{"formula": "intermetallic VIr3", "sg": "P6_3/mmc, hexagonal", "xc": "PBEsol", "E_form [eV/atom]": -0.51}
{"formula": "intermetallic Sc4Ru", "sg": "I4/m, tetragonal", "xc": "PBEsol", "frequency of the lowest Γ-point optical mode (negative values denote imaginary frequencies) [1/cm]": 114.1}
{"formula": "intermetallic Rh7Pt", "sg": "Fm-3m, cubic", "xc": "GFN1-xTB (tight binding)", "frequency of the lowest Γ-point optical mode (negative values denote imaginary frequencies) [1/cm]": 103.9}
{"formula": "CdZnO2", "sg": "C222", "xc": "PET-MAD-S 1.6 (machine-learned potential)", "atomic volume [A^3/atom]": 13.8}
{"formula": "Pb4CdTe3Se2", "sg": "C2/m, monoclinic", "xc": "PBEsol", "remark": "doubtful: the cell and its end members may not have kept one structure", "alloy formation enthalpy from the I4/m parent compounds Pb4CdTe5 and Pb4CdSe5 [meV/atom]": 16.86}
{"formula": "CsBiSTe", "sg": "R3m, rhombohedral", "xc": "SevenNet-l3i5 (machine-learned potential)", "isotropic shear modulus μ (Hill approximation) [GPa]": 10.50, "E_VRH [GPa]": 27.71, "elastic constant C11 [GPa]": 39.88, "elastic constant C12 [GPa]": 20.74, "elastic constant C13 [GPa]": 16.56, "elastic constant C33 [GPa]": 43.55}
{"formula": "Ca2ZnAs2", "sg": "Cmc21", "xc": "r2SCAN", "crystal density [g cm⁻³]": 4.136, "average nearest-neighbor distance [Å]": 2.698, "cell parameter a [Å]": 4.189, "lattice constant b [Å]": 15.89, "c-axis length [Å]": 7.128, "average distance from Zn to its 4 nearest neighbors [Å]": 2.582}
{"formula": "In2SMoO8", "sg": "Cmmm, orthorhombic", "xc": "HSE06", "atomic volume [A^3/atom]": 10.8}
{"formula": "Sn3O4 (tritin tetroxide)", "sg": "P2_1/c, monoclinic", "xc": "rVV10", "atomic volume [A^3/atom]": 17.2}
{"formula": "intermetallic CaAl2Ga4", "sg": "I4/mmm, tetragonal", "xc": "BEEF-vdW", "calculated electronic band gap [eV]": 0.00}
{"formula": "tungsten niobium germanide (WNbGe2)", "sg": "P-6m2, hexagonal", "xc": "LDA", "atomic volume [A^3/atom]": 15.8}
{"formula": "intermetallic Ba2CuZnSn2", "sg": "P-6m2, hexagonal", "xc": "r2SCAN", "density of electronic states g(E) within roughly 0.2 eV on either side of the Fermi level [states/eV per atom]": 0.481, "orientationally averaged unscreened plasma frequency [eV]": 3.032, "ħω_p,ab [eV]": 3.707, "(ρλ)_avg over directions [10⁻¹⁶ Ω m²]": 36.11, "basal-plane ρλ [10⁻¹⁶ Ω m²]": 24.20}